Simulation summary

Task: estimate the r2SCAN result for PuOs2Si2 (I4/mmm).
Answer: local magnetic moment on Pu 4.96 μB

Q: What does r²SCAN+rVV10 give for Cs2CrVS4 (Fddd)?
A: The V–S nearest-neighbor distance is 2.21 angstrom, the Cr–S nearest-neighbor distance is 2.34 angstrom and the Cs–S nearest-neighbor distance is 3.54 angstrom.